Simulation summary

Hf₄CaSr₃O₁₂ (space group Pm), small electron polaron
functional: r2SCAN meta-GGA
remark: no self-trapped carrier was found
E_ST: 0.00 eV

YOF (space group P2₁/c), small hole polaron
functional: r2SCAN meta-GGA
E_ST: 0.79 eV
height of the level above the top of the valence band: 2.05 eV
energy cost of the lattice distortion: 1.26 eV

C₇H₆Cl₂N₄ (space group P2₁/c), small electron polaron
functional: r2SCAN+rVV10
remark: the carrier may be free
E_ST: 0.05 eV

monoclinic As₂Se₃ (space group P2₁/c), small hole polaron
functional: r2SCAN+rVV10
remark: no self-trapped carrier was found
E_ST: 0.00 eV

MgIn2S4 (space group Fd-3m), self-trapped electron
functional: r2SCAN meta-GGA
remark: no self-trapped carrier was found
E_ST: 0.00 eV

PtAs2 (space group Pa-3), self-trapped electron
functional: r2SCAN meta-GGA
remark: no self-trapped carrier was found
E_ST: 0.00 eV

MoWTe₂Se₂ (space group P6̄m2), small hole polaron
functional: r2SCAN+rVV10
remark: no self-trapped carrier was found
E_ST: 0.00 eV

SiSe₂ (space group I4/mcm), small electron polaron
functional: r2SCAN+rVV10
remark: no self-trapped carrier was found
E_ST: 0.00 eV

Al₂Te₅ (space group C2/m), small hole polaron
functional: r2SCAN+rVV10
remark: no self-trapped carrier was found
E_ST: 0.00 eV

Ho₃PrS₆ (space group P2₁/m), small hole polaron
functional: r2SCAN meta-GGA
remark: no self-trapped carrier was found
E_ST: 0.00 eV

LaBiCu2O2S2 (space group P4mm), self-trapped electron
functional: r2SCAN meta-GGA
remark: no self-trapped carrier was found
E_ST: 0.00 eV

Ca5SeS4 (space group C2/m), self-trapped electron
functional: r2SCAN meta-GGA
remark: no self-trapped carrier was found
E_ST: 0.00 eV

Ag2GaBSe4 (space group I-4), self-trapped hole
functional: r2SCAN meta-GGA
remark: no self-trapped carrier was found
E_ST: 0.00 eV

ZnMg₂SeS₂ (space group Cmc2₁), small hole polaron
functional: r2SCAN meta-GGA
E_ST: 0.20 eV
height of the level above the top of the valence band: 1.26 eV
energy cost of the lattice distortion: 1.06 eV
hopping barrier: 0.13 eV

MoMgTeO₆ (space group P2₁2₁2), small electron polaron
functional: r2SCAN+rVV10
E_ST: 0.62 eV
level depth from the CBM (E_CBM − E): 1.65 eV
energy cost of the lattice distortion: 1.03 eV
hopping barrier: 0.32 eV

BeHgS₂ (space group I4̄2d), small electron polaron
functional: r2SCAN meta-GGA
remark: no self-trapped carrier was found
E_ST: 0.00 eV

C₁₇H₁₆N₂ (space group P1̄), small hole polaron
functional: r2SCAN+rVV10
E_ST: 0.18 eV
height of the level above the top of the valence band: 0.50 eV
energy cost of the lattice distortion: 0.32 eV

Ag2CdSiSe2S2 (space group C2), self-trapped electron
functional: r2SCAN meta-GGA
remark: no self-trapped carrier was found
E_ST: 0.00 eV

Nb₃LiO₈ (space group Cmcm), small hole polaron
functional: r2SCAN meta-GGA
E_ST: 0.77 eV
height of the level above the top of the valence band: 2.00 eV
energy cost of the lattice distortion: 1.23 eV
hopping barrier: 0.24 eV

MoSeS (space group P6̄m2), small hole polaron
functional: r2SCAN+rVV10
remark: no self-trapped carrier was found
E_ST: 0.00 eV

chalcopyrite GaAgSe₂, small hole polaron
functional: r2SCAN meta-GGA
remark: no self-trapped carrier was found
E_ST: 0.00 eV

ordered CdSe₀.₇₅S₀.₂₅ (space group Pmn2₁), small hole polaron
functional: r2SCAN+rVV10
remark: no self-trapped carrier was found
E_ST: 0.00 eV

Na₃As (space group P6₃/mmc), small electron polaron
functional: r2SCAN meta-GGA
remark: no self-trapped carrier was found
E_ST: 0.00 eV

Cd₂GeP₄ (space group Pnma), small hole polaron
functional: r2SCAN meta-GGA
remark: no self-trapped carrier was found
E_ST: 0.00 eV